When ordered Zr0.5Ti0.5Cl4 (space group P-1) (m/n superlattice, m = 2, n = 2) is calculated with PBE+D3(BJ), the density is 2.703 g/cm³, the mean distance to the nearest neighbour is 2.325 Å, the lattice constant a is 6.208 Å, the lattice constant b is 7.289 Å, the lattice constant c is 11.72 Å and the mean distance from Ti to its 6 nearest neighbours is 2.380 Å.

When SnZrS2Te2 (space group P3m1) is calculated with PBE+D3(BJ), the density is 5.636 g/cm³, the mean distance to the nearest neighbour is 2.701 Å, the lattice constant a is 3.808 Å, the lattice constant c is 12.42 Å and the mean distance from Te to its 3 nearest neighbours is 2.912 Å.

When ZnAgMn6C2 (space group P4/mmm) is calculated with PBEsol, the density is 7.636 g/cm³, the mean distance to the nearest neighbour is 2.081 Å, the lattice constant a is 3.852 Å, the lattice constant c is 7.725 Å and the mean distance from C to its 6 nearest neighbours is 1.929 Å.

When InAlB2Sb4 (space group P-4m2) (m/n superlattice, m = 1, n = 1) is calculated with PBE, the density is 5.356 g/cm³, the mean distance to the nearest neighbour is 2.469 Å, the lattice constant a is 4.068 Å, the lattice constant c is 12.18 Å, the mean distance from In to its 4 nearest neighbours is 2.785 Å and the mean distance from Al to its 4 nearest neighbours is 2.641 Å.

We ran PBE on SnGeTeSe (space group Cm) (m/n superlattice, m = 2, n = 2) and found that its density is 5.815 g/cm³, its mean distance to the nearest neighbour is 2.809 Å, its lattice constant a is 7.712 Å, its lattice constant b is 4.249 Å, its lattice constant c is 14.15 Å and its β of the conventional cell is 101.4 °.

When NbMoNi6 (space group Pmm2) (1 + 1 superlattice) is calculated with PBE, the density is 9.264 g/cm³, the mean distance to the nearest neighbour is 2.508 Å, the lattice constant a is 4.248 Å, the lattice constant b is 5.069 Å, the lattice constant c is 4.504 Å and the mean distance from Nb to its 12 nearest neighbours is 2.596 Å.

When GaAlIn2N4 (space group P2221) (m/n superlattice, m = 2, n = 2) is calculated with PBE, the density is 5.922 g/cm³, the mean distance to the nearest neighbour is 1.996 Å, the lattice constant a is 4.782 Å, the lattice constant b is 9.376 Å, the lattice constant c is 4.783 Å and the mean distance from Al to its 4 nearest neighbours is 1.916 Å.

When CdMg3Se2S2 (space group Cm) (1 + 1 superlattice) is calculated with r²SCAN, the density is 3.379 g/cm³, the mean distance to the nearest neighbour is 2.489 Å, the lattice constant a is 15.21 Å, the lattice constant b is 4.154 Å, the lattice constant c is 7.188 Å and the β of the conventional cell is 118.2 °.

When ScLaMgO4 (space group P4/nmm) (m/n superlattice, m = 2, n = 2) is calculated with r²SCAN, the density is 5.291 g/cm³, the mean distance to the nearest neighbour is 2.026 Å, the lattice constant a is 3.813 Å, the lattice constant c is 11.75 Å, the mean distance from La to its 9 nearest neighbours is 2.638 Å and the mean distance from Sc to its 9 nearest neighbours is 2.495 Å.

When MgZnCd2Te4 (space group Pmm2) (1 + 1 superlattice) is calculated with PBEsol, the density is 5.292 g/cm³, the mean distance to the nearest neighbour is 2.715 Å, the lattice constant a is 4.499 Å, the lattice constant b is 9.042 Å, the lattice constant c is 6.363 Å and the mean distance from Zn to its 4 nearest neighbours is 2.651 Å.

When SnBiPt2 (space group P-6m2) is calculated with PBE, the density is 13.38 g/cm³, the mean distance to the nearest neighbour is 2.782 Å, the lattice constant a is 4.304 Å, the lattice constant c is 5.555 Å and the mean distance from Pt to its 8 nearest neighbours is 2.829 Å.

We ran PBEsol on In3AlPNSb2 (space group Pmm2) (2 + 2 superlattice) and found that its density is 5.486 g/cm³, its mean distance to the nearest neighbour is 2.434 Å, its lattice constant a is 3.926 Å, its lattice constant b is 4.259 Å, its lattice constant c is 23.89 Å and its mean distance from N to its 2 nearest neighbours is 2.150 Å.

We ran PBEsol on Cu2Ni4PtCo (space group P3m1) (m/n superlattice, m = 2, n = 2) and found that its density is 11.14 g/cm³, its mean distance to the nearest neighbour is 2.456 Å, its lattice constant a is 2.549 Å, its lattice constant c is 32.63 Å, its mean distance from Co to its 12 nearest neighbours is 2.505 Å and its mean distance from Pt to its 12 nearest neighbours is 2.609 Å.

We ran PBE on LiAgTi2 (space group P4mm) and found that its density is 5.024 g/cm³, its mean distance to the nearest neighbour is 2.776 Å, its lattice constant a is 2.899 Å, its lattice constant c is 8.277 Å and its mean distance from Li to its 14 nearest neighbours is 3.105 Å.

Experiment gives Sr2N (R-3m) a density of 3.547 g/cm³ (X-ray) and a = 3.857, c = 20.696 Å (anti-CdCl2 type, neutron powder diffraction). When Sr2N (space group R-3m) is calculated with r²SCAN, the density is 3.507 g/cm³, the mean distance to the nearest neighbour is 2.605 Å, the lattice constant a is 3.842 Å, the lattice constant c is 21.03 Å and the mean distance from Sr to its 3 nearest neighbours is 2.605 Å.

We ran r²SCAN on ordered In0.5Al0.5Sb (space group P3m1) and found that its density is 4.958 g/cm³, its mean distance to the nearest neighbour is 2.720 Å, its lattice constant a is 4.486 Å, its lattice constant c is 7.404 Å and its mean distance from Sb to its 4 nearest neighbours is 2.758 Å.